Computed values

| Crystal | Symmetry | Theory | Remark | Result |
|---|---|---|---|---|
| Sc3Ru2Cd | P4/mmm, tetragonal | HSE06 | without LO-TO splitting | ω_max(Γ) 322 cm⁻¹ |
| SrCa2Sb2 | P-3m1 | r²SCAN | - | density 3.742 g/cm3; average distance from each atom to its closest neighbor 3.188 Å; lattice constant a 5.132 Å; lattice parameter c 8.003 Å; mean Sb-site bond distance (CN = 7) 3.306 Å |